When a K contact on InGaP$_2$(001) is calculated with r²SCAN with HSE06 band edges (remark: this method failed a lab check: a barrier's change between two contacts on one III–V crystal; this method failed a lab check: a barrier's change between two nitrides or other such compounds on Si or Ge), the Schottky barrier Φ$_n$ is 0.264 eV and the Schottky barrier Φ$_p$ is 1.47 eV.
We ran r²SCAN+rVV10 with HSE06 band edges on Pm-3m TbZn(110) on P42/mnm Bi2MgO6(110) (remark: this method failed a lab check: a barrier's change between two metals on one substrate; 4f levels left out) and found that its Schottky barrier Φ$_n$ is -1.10 eV and its Schottky barrier Φ$_p$ is 2.17 eV.